Simulation summary

gaseous GaMe(OiPr), name: isopropoxo(methyl)gallium by binary-encounter-Bethe (BEB) theory on Hartree-Fock orbitals with an ωB97M-V threshold (remark: this method missed its lab check) => maximum total electron ionization cross section σ_max 15.4 Å²
gas-phase dissociation MoCpCl(CO) → MoCpCl + CO by CCSD(T)//ωB97X-D3(BJ) (remark: not checked against measurements; some of this molecule's thresholds have a large triples correction) => bond cleavage energy at 0 K 1.34 eV
CuCl(110) slab, reaction Cu* + Cl* + en(g) → Cu vacancy + CuCl(en)(g) (en = ethylenediamine) at a top Cu atom (originally bonded to 3 Cl), 1.60 nm² cell by ωB97M-V//r²SCAN+rVV10 (remark: not checked against measurements; the whole slab distorted, so it may not be the real surface) => ΔE_rxn per atom removed (overall reaction) 0.82 eV
V_Ga near the interface of SiO₂ on polar GaN surfaces, 3.3 Å into the GaN from interface 1, the Ga face, (0001), of GaN against SiO2 by HISS (remark: one site in one model; the defect moves or rebonds away from this site; the same calculation in HSE06 missed its lab check) => Et − Ev (+4/+3), GaN 0.20 eV, Et − Ev (+3/+2), GaN 1.08 eV, Et − Ev (+3/0), GaN 0.95 eV, Et − Ev (+2/0), GaN 0.88 eV
interstitial-type H defect near the boundary of non-crystalline La₂O₃ on non-crystalline HfO₂, 2.6 Å into the amorphous HfO2 from interface 1, bonded to 1 O at charge +1, bonded to 1 Hf + 2 La at charge -1 by HISS (remark: one site in one model; the H stays a proton, with its electrons on the stack's own atoms; not converged with the cell's size; a charge may be bound only by the small cell; its depth differs with its charge; the same calculation in HSE06 missed its lab check) => effective correlation energy U_eff at charge state 0 -2.92 eV
ZrO₂ in the polar orthorhombic Pca2_1 structure with N substituted on 1.56% and F on 1.56% of the anion sites, stress-free, Zr32O62NF cell, uniform polarization reversal through the tetragonal structure by r²SCAN (remark: the same calculation in r2SCAN+rVV10 missed its lab check; real films switch at far lower fields) => Ec (intrinsic, max. path slope, forward) 10.8 MV/cm, ideal coercive field from the steepest point of the switching energy profile, backward 9.7 MV/cm
gaseous SMe, name: methanethiyl radical by binary-encounter-Bethe (BEB) theory on G0W0 levels//ωB97X-D3(BJ) (remark: not checked against measurements) => total electron-impact ionization cross section Q_ion(10 eV) 0.0896 Å², total electron-impact ionization cross section Q_ion(12 eV) 0.551 Å², total electron-impact ionization cross section Q_ion(15 eV) 1.40 Å², total electron-impact ionization cross section Q_ion(20 eV) 3.06 Å², total electron-impact ionization cross section Q_ion(30 eV) 5.33 Å², total electron-impact ionization cross section Q_ion(50 eV) 6.94 Å²
amorphous In-Zn oxide (In:Zn = 1:2), Zn atom (bonded to 4 O; 2.09 Å from the defect) at an O vacancy holding one H (charge +1; as H on metal; the missing O was bonded to 5 Zn; nearest metals Zn at 1.9 Å, Zn at 2.0 Å, Zn at 2.1 Å, Zn at 2.4 Å and Zn at 2.5 Å) by r²SCAN (remark: not checked against measurements; a learned potential made the glass; without the cell's charged background, about 0.2 eV higher per unit of positive charge; with the core hole its sign may differ) => Zn 1s binding energy shift without final-state effects, relative to the Zn average in the defect-free film 0.26 eV, Zn 1s binding energy shift without final-state effects, relative to the same atom in the absence of the defect -0.07 eV
Al₀.₂₅Ga₀.₇₅N with Si₃N₄ films on its polar faces, Ga atom (bonded to 3 N at 1.99 to 2.03 Å and 1 Si at 2.53 Å; 0.0 Å from the defect's centre; 0.5 Å into the Al0.25Ga0.75N from the interface at the metal face (0001) of Al0.25Ga0.75N) at a Ga dangling bond (backed by three N) (charge -1; 0.5 Å into the Al0.25Ga0.75N from the interface at the metal face (0001) of Al0.25Ga0.75N) in a stack by HSE06 ΔSCF (remark: atoms' shifts narrowly missed their lab check; one small model of the interface; the defect has rebonded away from its first site) => ΔEB(Ga 2p) with respect to the mean EB inside the Al₀.₂₅Ga₀.₇₅N without the defect -0.51 eV
H2 adsorbed on Mo(110) precovered with 1.7 acac per nm², 1.75 nm² cell, acac: acetylacetonate by r²SCAN+rVV10//rev-vdW-DF2 (remark: the same calculation in rev-vdW-DF2 missed its lab check on clean surfaces; the search may have missed a lower arrangement of the layer) => adsorption energy, with more negative values meaning stronger binding -0.54 eV
amorphous 3:2:1 indium-gallium-zinc oxide, Zn atom (bonded to 4 O; 3.09 Å from the defect) at an O vacancy (charge +2; the missing O was bonded to 1 In, 2 Ga and 1 Zn; nearest metals In at 2.3 Å, Ga at 2.3 Å, Ga at 2.4 Å, Zn at 2.9 Å and Ga at 3.0 Å) by r²SCAN (remark: not checked against measurements; a learned potential made the glass; without the cell's charged background, about 0.2 eV higher per unit of positive charge; with the core hole its sign may differ) => Zn 1s binding energy shift without final-state effects, relative to the Zn average in the defect-free film 0.23 eV, Zn 1s binding energy shift without final-state effects, relative to the same atom in the absence of the defect 0.28 eV
SiH3SiH2SiH2 adsorbed on Si-terminated Mo3Si(110) precovered with 5.9 I per nm², 1.35 nm² cell by rev-vdW-DF2 => nearest-neighbour distance from adsorbate Si to surface Si 2.35 angstrom, d_min(Si–Mo), adsorbate Si to surface Mo 2.81 angstrom, d_min(H–Mo), adsorbate H to surface Mo 1.90 angstrom, largest Si-H bond length inside the adsorbate 1.61 angstrom, length of the longest Si-Si bond within the adsorbed species 2.36 angstrom